Computed values

Sr<sub>2</sub>CaBN<sub>3</sub> (#123), conduction electrons by HSE06+SOC → S at carrier concentration 1e+18 cm⁻³ and T = 300 K -360 μV K⁻¹, S at carrier concentration 1e+19 cm⁻³ and T = 300 K -174 μV K⁻¹, S at carrier concentration 1e+20 cm⁻³ and T = 300 K -51 μV K⁻¹
HgZnO2 (R-3m), holes by r2SCAN+SOC (remark: The undoped crystal's own electrons and holes change the coefficient by 10 μV/K or more up to 10¹⁸ per cm³ at 900 K, and the second set's often at heavier doping and lower temperature too. Those values hang on the gap, and on giving electrons and holes the same relaxation time. r2SCAN usually makes a gap too narrow. HSE06 gives these bands a gap of 2.28 eV) → S at carrier concentration 1e+18 cm⁻³ and T = 300 K 737 μV K⁻¹, S at carrier concentration 1e+19 cm⁻³ and T = 300 K 539 μV K⁻¹, S at carrier concentration 1e+20 cm⁻³ and T = 300 K 343 μV K⁻¹, S at carrier concentration 1e+21 cm⁻³ and T = 300 K 162 μV K⁻¹
C<sub>4</sub>H<sub>18</sub>Cl<sub>6</sub>Hg<sub>3</sub>N<sub>2</sub>O<sub>2</sub>S<sub>2</sub> (#2), hole carriers by HSE06+SOC (remark: The holes are so heavy that they may hop rather than move in bands, which the calculation assumes) → S at carrier concentration 1e+18 cm⁻³ and T = 300 K 711 μV K⁻¹, S at carrier concentration 1e+19 cm⁻³ and T = 300 K 513 μV K⁻¹, S at carrier concentration 1e+20 cm⁻³ and T = 300 K 314 μV K⁻¹, S at carrier concentration 1e+21 cm⁻³ and T = 300 K 111 μV K⁻¹
Al<sub>4</sub>(P<sub>2</sub>S<sub>6</sub>)<sub>3</sub> (#5), conduction electrons by r2SCAN+SOC → S at carrier concentration 1e+18 cm⁻³ and T = 300 K -555 μV K⁻¹, S at carrier concentration 1e+19 cm⁻³ and T = 300 K -359 μV K⁻¹, S at carrier concentration 1e+20 cm⁻³ and T = 300 K -176 μV K⁻¹, S at carrier concentration 1e+21 cm⁻³ and T = 300 K -49 μV K⁻¹
La<sub>3</sub>YSc<sub>4</sub>O<sub>12</sub> (#6), hole carriers by HSE06+SOC → S at carrier concentration 1e+18 cm⁻³ and T = 300 K 675 μV K⁻¹, S at carrier concentration 1e+19 cm⁻³ and T = 300 K 478 μV K⁻¹, S at carrier concentration 1e+20 cm⁻³ and T = 300 K 290 μV K⁻¹, S at carrier concentration 1e+21 cm⁻³ and T = 300 K 137 μV K⁻¹
SrNb2O6 (Pbam), holes by r2SCAN+SOC → S at carrier concentration 1e+18 cm⁻³ and T = 300 K 676 μV K⁻¹, S at carrier concentration 1e+19 cm⁻³ and T = 300 K 479 μV K⁻¹, S at carrier concentration 1e+20 cm⁻³ and T = 300 K 288 μV K⁻¹, S at carrier concentration 1e+21 cm⁻³ and T = 300 K 119 μV K⁻¹
TiIrZnAl (#216), conduction electrons by HSE06+SOC → S at carrier concentration 1e+18 cm⁻³ and T = 300 K -633 μV K⁻¹, S at carrier concentration 1e+19 cm⁻³ and T = 300 K -435 μV K⁻¹, S at carrier concentration 1e+20 cm⁻³ and T = 300 K -242 μV K⁻¹, S at carrier concentration 1e+21 cm⁻³ and T = 300 K -90 μV K⁻¹
InSbTe<sub>2</sub> (#160), hole carriers by r2SCAN+SOC (remark: The undoped crystal's own electrons and holes change the coefficient by 10 μV/K or more up to 10²⁰ per cm³ at 300 K, up to 10²⁰ at 600 K and up to 10²⁰ at 900 K, and the second set's often at heavier doping and lower temperature too. Those values hang on the overlap, and on giving electrons and holes the same relaxation time. r2SCAN can close a real gap. HSE06 gives these bands no gap) → S at carrier concentration 1e+18 cm⁻³ and T = 300 K 15 μV K⁻¹, S at carrier concentration 1e+19 cm⁻³ and T = 300 K 21 μV K⁻¹, S at carrier concentration 1e+20 cm⁻³ and T = 300 K 57 μV K⁻¹, S at carrier concentration 1e+21 cm⁻³ and T = 300 K 27 μV K⁻¹